First-principles data

(0001) MgO3Si ilmenite surface, t_film = 4.6 Å | r²SCAN | ionization potential 4.60 eV
Co2GePtSi2Ti3 (Amm2, #38) | GGA-PBEsol | calculated electronic band gap 0.00 eV
CuAl3 (Pm-3m) | GGA-PBE | unit-cell parameter a 3.931 Å | mass density 3.950 g/cm^3 | mean nearest-neighbour (NN) spacing 2.780 Å | mean bond length at the Cu site for 12-fold coordination 2.780 Å
B1 FRb, V_{F} (q = 0), supercell of 32 atoms | r2SCAN0 | calculated largest energy gap near the Fermi level 6.218 eV | calculated HOMO-LUMO energy gap ΔEHL 1.710 eV | total spin moment per cell 1 μ_B | maximum atom-resolved spin moment 0.019 μ_B [experimental value: undoped FRb (Fm-3m): band gap = 10.0 eV (approximate value)]
(11-20) CuGaTe2 surface (R-3m, #166), t_film = 4.0 Å | rSCAN | conduction band minimum below the vacuum level 3.93 eV
CoSBr (Pmmn), sheet, 1 layer | vdW-DF-cx | vacuum work function 5.76 eV
monoclinic GaInO3 (C2/m, #12) | r2SCANh | calculated electronic band gap 3.21 eV [experimental value: band gap = 3.3 eV (β-Ga2O3 type, approximate)]
CuAu-I-type AsGa2Sb | GGA-PBEsol | B0 60 GPa